Pt₆BBi₂ (space group C2/m, No. 12) / r²SCAN / theoretical energy gap 0.00 eV
SnCsIBr₂ (space group P4/mmm, No. 123) / r2SCAN+rVV10 / m*_DOS (electrons) 0.32 mₑ / effective density of states for electrons at T = 300 K 4.5e+18 cm^-3 / splitting between the lowest and second-lowest conduction bands 0.14 eV / effective mass of holes 0.046 mₑ / valence band DOS mass 0.042 mₑ / 300 K effective density of valence-band states NV 2.2e+17 cm^-3
Pt₉Sc₂Sb (space group P4/mmm, No. 123) / r²SCAN / CIELAB lightness 81 / a* -3 / b* (CIELAB color) -2 / C* (CIELAB color) 4
KTlCaBr6 (space group P-31c) / r2SCAN+rVV10 / zz component of the Ca electric-field-gradient tensor in its principal axis system 0.29 ×10²¹ V/m² / Ca-site field-gradient asymmetry parameter 0.00 / absolute value of the nuclear quadrupole coupling constant of calcium 0.285 MHz / Ca NQR frequency ν_NQR (highest line) 0.061 MHz / zz component of the Br electric-field-gradient tensor in its principal axis system 26.3 ×10²¹ V/m² / Br-site field-gradient asymmetry parameter 0.42
AgYBaO₃ (space group P2₁/m, No. 11) / r²SCAN / mean Bader atomic volume of silver 26.1 Å^3 / mean Bader atomic volume of barium 25.6 Å^3 / mean Bader atomic volume of yttrium 12.9 Å^3 / mean Bader atomic volume of oxygen 15.6 Å^3
CrWF6 (space group R-3) / r2SCAN+U / shortest Cr–F distance 1.91 Å / shortest W–F distance 2.07 Å
Pd₄La₂As₃Te (space group P-4m2, No. 115) / r²SCAN / N_5p(EF) of Te in states/(eV·Te atom) 0.35
Ru₃Ta₂Sc (space group P4/mmm, No. 123) / r²SCAN / DOS at the Fermi level (SOC included) 0.43 per eV per atom / cohesive energy per atom with spin-orbit coupling (SOC) 6.80 eV/atom
ZrCrAgS₄ (space group Imma, No. 74) / r²SCAN / bulk/shear modulus ratio 3.02 / longitudinal sound velocity 5.12 km/s / transverse sound velocity 2.45 km/s / average sound velocity 2.76 km/s / Debye temperature TD 300 K / amorphous limit of the lattice thermal conductivity 0.74 W m-1 K-1
GaMn₄GeC₂ (space group P-6m2, No. 187) / r²SCAN / net spin moment 0.59 μB/atom
GaZnMg₂ (space group Amm2, No. 38) / r²SCAN / imaginary part of the dielectric constant due to interband transitions at 3 eV 12 / imaginary part of the dielectric constant due to interband transitions at 5 eV 2.3
TaRu2Pt (space group P4/mmm) / r²SCAN / resistivity–mean free path product along the worst axis 10.4 ×10⁻¹⁶ Ω m²
YbOCl (space group R-3m, No. 166) / r2SCAN+rVV10 / n(Cl 3p) per atom summed over filled states 5.3 / occupied Cl 3p band center relative to the valence band maximum -2.17 eV
Au₂NbMg (space group P4/mmm, No. 123) / r²SCAN / shortest Mg–Au distance 2.85 Å / shortest Nb–Au distance 2.89 Å
Y₅Ge₆ (space group Cmmm, No. 65) / r²SCAN / reflectivity at 450 nm 47 % / reflectivity at 550 nm 45 % / reflectivity at 633 nm 46 % / reflectivity at 650 nm 47 %
ScMn2B6 (space group Immm) / r²SCAN / zz component of the Sc electric-field-gradient tensor in its principal axis system -1.94 ×10²¹ V/m² / Sc-site field-gradient asymmetry parameter 0.16 / absolute value of the nuclear quadrupole coupling constant of scandium 10.3 MHz / Sc NQR frequency ν_NQR (highest line) 2.21 MHz / zz component of the Mn electric-field-gradient tensor in its principal axis system -2.74 ×10²¹ V/m² / Mn-site field-gradient asymmetry parameter 0.70
SrCa2TeO6 (space group P21/c) / r²SCAN / mean atoms-in-molecules (AIM) charge on Sr 1.61 e / mean atoms-in-molecules (AIM) charge on Ca 1.61 e / mean atoms-in-molecules (AIM) charge on Te 3.42 e / mean atoms-in-molecules (AIM) charge on O -1.37 e
MgMn2(PO4)2 (space group P-1) / r2SCAN+U / effective electron mass along a direction 14° from [010] 0.48 mₑ / effective electron mass at 15° to the [101] direction 0.53 mₑ / effective electron mass at 22° to the [1−1−1] direction 0.54 mₑ
MgIrCuAl (space group F-43m) / r²SCAN / real part of the dielectric constant at a wavelength of 633 nm -9.9 / optical dielectric constant (imaginary part, 633 nm) 9.0
NbB₅O₁₀ (space group P2₁/c, No. 14) / r²SCAN / energy separation between the two highest valence bands 0.00 eV
MnPt9Ge2 (space group P4/mmm) / r²SCAN / enthalpy of formation -0.33 eV/atom
Y4Ag3Au (space group P4/mmm) / r²SCAN / bulk modulus K 78 GPa
Zn₆PtSr₂ (space group P-3m1, No. 164) / r²SCAN / hyperbolic bandwidth 0.00 eV / mean imaginary part of the interband dielectric function from 800 to 2500 nm 48
AlIn₂Ir₂NiTi₃ (space group Amm2, No. 38) / r²SCAN / imaginary part of the dielectric constant due to interband transitions at 0.5 eV 7.3 / imaginary part of the dielectric constant due to interband transitions at 0.75 eV 18 / imaginary part of the dielectric constant due to interband transitions at 1 eV 44 / imaginary part of the dielectric constant due to interband transitions at 1.25 eV 43 / imaginary part of the dielectric constant due to interband transitions at 1.5 eV 40 / imaginary part of the dielectric constant due to interband transitions at 2 eV 27